Within r²SCAN, orthorhombic ordered Ta0.5Nb0.5P (space group No. 44) is found to have a V/N of 16 Å^3/atom.